Computed values

We ran DFT-r2SCAN on ordered PtSe$_{0.25}$S$_{0.75}$ [I-42m, #121] (temperature: 300) and found that its mean lattice thermal conductivity with one isotope of each element at 300 K by the Boltzmann equation in r2SCAN is 49.20 W/(m K), its share of the lattice thermal conductivity that is tunnelling between modes at 300 K by the Boltzmann equation in r2SCAN is 0.0 % and its share of the heat-carrying phonons' scattering that is by four-phonon collisions at 300 K by the Boltzmann equation in r2SCAN is 10 %.